β-Si3N4(0001) with 6.0 F and 6.0 NH per nm², C atom (bonded to 3 H and Al; one of 3 alike) of intact adsorbed AlMe3, coverage 0.67 per nm² / r2SCAN on r2SCAN+rVV10 geometries (remark: at best metastable, as a reacted form is lower) / ground-state Bader charge of C -0.74 e / C Bader charge (core-hole state, incl. hole charge) -1.35 e / change in adsorbate Bader electron population from the ground state to the core-hole state (overestimates electron transfer) 0.05
Ru(0001), with a quarter layer of O in hcp hollows (2×2), C atom (bonded to 3 H and C; 2.9 Å above the adsorbate-free surface's top heavy atom; one of 2 alike) of intact adsorbed SiH2(NEt2)2, coverage 0.57 per nm² / r2SCAN on r2SCAN+rVV10 geometries (remark: partly dissociated, with a bond stretched by over 18%; at best metastable, as a reacted form is lower; a bond of the surface opens) / ground-state Bader charge of C 0.02 e / C Bader charge (core-hole state, incl. hole charge) -1.09 e / change in adsorbate Bader electron population from the ground state to the core-hole state (overestimates electron transfer) 0.43 / full span of initial-state C 1s XPS shifts within the set of like atoms (highest − lowest) 0.14 eV
p(2×2) asymmetric-dimer reconstruction of clean Ge(100), C atom (in C2H5; bonded to 2 H and C, and to Ge of the surface) of reacted GaEt3 (split into C4H10Ga (on Ge) and C2H5 (on Ge)), coverage 0.78 per nm² / r2SCAN on r2SCAN+rVV10 geometries (remark: other products may be lower) / ground-state Bader charge of C -0.34 e / C Bader charge (core-hole state, incl. hole charge) -1.17 e / change in adsorbate Bader electron population from the ground state to the core-hole state (overestimates electron transfer) 0.44
(001) facet of monoclinic-phase HfO₂, fluorinated to 7.6 bridging F per nm², C atom (bonded to 3 H and N; one of 4 alike) of intact adsorbed SiMe2(NMe2)2, coverage 0.95 per nm² / r2SCAN on r2SCAN+rVV10 geometries (remark: one of several forms of this termination; the surface is metastable, as it has a lower form) / ground-state Bader charge of C 0.41 e / C Bader charge (core-hole state, incl. hole charge) -0.73 e / change in adsorbate Bader electron population from the ground state to the core-hole state (overestimates electron transfer) 0.08 / full span of initial-state C 1s XPS shifts within the set of like atoms (highest − lowest) 0.20 eV
OH-terminated m-ZrO₂(001) (7.5 bridging OH nm⁻²), C atom (in C12H29N3Ta; bonded to N and 3 C) of the adsorbed product of the step O-H* + Ta(NtBu)(NEt2)3 → O-Ta(NtBu)(NEt2)2* + HNEt2, coverage 0.93 per nm² / r2SCAN on r2SCAN+rVV10 geometries (remark: the product may have lower forms) / ground-state Bader charge of C 0.48 e / C Bader charge (core-hole state, incl. hole charge) -0.65 e / change in adsorbate Bader electron population from the ground state to the core-hole state (overestimates electron transfer) 0.16
hydroxylated wurtzite ZnO(0001), with 5.6 bridging OH per nm², C atom (in C2H5OZn; bonded to 3 H and C) of the adsorbed product of the step O-ZnEt* + H2O2 → O-Zn(OEt)* + H2O (earlier: ZnEt2 binds at O-H and loses Et as C2H6), coverage 0.92 per nm² / r2SCAN on r2SCAN+rVV10 geometries (remark: the slab has an unscreened polarization field; the product may have lower forms) / ground-state Bader charge of C 0.02 e / C Bader charge (core-hole state, incl. hole charge) -1.10 e / change in adsorbate Bader electron population from the ground state to the core-hole state (overestimates electron transfer) 0.17
Y₂O₃(111) (bixbyite, hydroxylated, bridging OH: 3.1 nm⁻²), C atom (in C2H5S; bonded to 2 H, C and S) of reacted EtSH (split into C2H5S (on Y) and H (on O)), coverage 0.52 per nm² / r2SCAN on r2SCAN+rVV10 geometries (remark: other products may be lower) / ground-state Bader charge of C -0.05 e / C Bader charge (core-hole state, incl. hole charge) -1.07 e / change in adsorbate Bader electron population from the ground state to the core-hole state (overestimates electron transfer) 0.19
OH-terminated α-cristobalite SiO₂(101) bearing 4.9 single Si–OH groups per square nanometer, C atom (in C7H17HfN2O2; bonded to H and 2 O) of the adsorbed product of the step O-Hf(NEtMe)3* + HCOOH → O-Hf(NEtMe)2(O2CH)* + HNEtMe (earlier: Hf(NEtMe)4 binds at O-H and loses NEtMe as HNEtMe), coverage 0.61 per nm² / r2SCAN on r2SCAN+rVV10 geometries (remark: the product may have lower forms; less sure, as electrons probably drifted into a level that the hole pulls down) / C Bader charge (core-hole state, incl. hole charge) 0.42 e / change in adsorbate Bader electron population from the ground state to the core-hole state (overestimates electron transfer) 0.13